Calculated properties

Fe3Co3Si2 [R3m], (11-20)-oriented surface / RPBE (remark: on (11−20), next to Co and Fe) / RPBE energy barrier for N2 dissociation from the molecularly adsorbed state 2.12 eV / RPBE activation energy for N2 dissociation from the gas phase 1.75 eV / N2 dissociation TS energy (RPBE) 1.752 eV
HfTi4N4 [C2/m], (31-2) surface / RPBE (remark: on (31−2), next to Ti) / RPBE energy barrier for N2 dissociation from the molecularly adsorbed state 0.76 eV / E_ads(dissociated N2, adjacent fragments, RPBE) -1.00 eV
Hf4N3 [R3m], (10-11)-oriented surface / RPBE (remark: on the first side of (10−11), next to Hf) / RPBE energy barrier for N2 dissociation from the molecularly adsorbed state 0.46 eV / N2 dissociation TS energy (RPBE) -2.65 eV / E_ads(dissociated N2, adjacent fragments, RPBE) -5.66 eV
NbMo5 [Cmmm], (001)-oriented surface / RPBE (remark: on the NbMo2 side of (001), next to Mo and Nb) / RPBE energy barrier for N2 dissociation from the molecularly adsorbed state 0.70 eV / E_ads(dissociated N2, adjacent fragments, RPBE) -2.93 eV